Calculations on C9H6BrClS in P21/c with r²SCAN+rVV10 yield an electrons per atom (filled shells, C 2p) of 3.1, an electrons per atom (filled shells, H 1s) of 0.7, a band centre from the valence band top (filled shells, H 1s) of -6.29 eV, an electrons per atom (filled shells, S 3p) of 3.9, a band centre from the valence band top (filled shells, S 3p) of -3.58 eV and an electrons per atom (filled shells, Br 4p) of 5.2.
Calculations on Al8Au5Si2Y2 in Cmmm with DFT-r2SCAN yield an electrons per atom (filled shells, Y 4d) of 2.1, a band centre from the Fermi level (filled shells, Y 4d) of -2.46 eV, an electrons per atom (filled shells, Au 5d) of 9.5, a band centre from the Fermi level (filled shells, Au 5d) of -6.19 eV, an electrons per atom (filled shells, Al 3p) of 2.3 and a band centre from the Fermi level (filled shells, Al 3p) of -3.80 eV.